tetragonal ordered In0.5Al0.5P (P-4m2), Ta_Al by hybrid DFT (HSE06) -> shortest Ta–P bond length, q = +2 2.40 Å, off-center displacement of Ta (charge state +2) 0.01 Å, shortest Ta–P bond length, q = +1 2.43 Å, off-center displacement of Ta (charge state +1) 0.00 Å, shortest Ta–P bond length, q = 0 2.45 Å, off-center displacement of Ta (charge state 0) 0.00 Å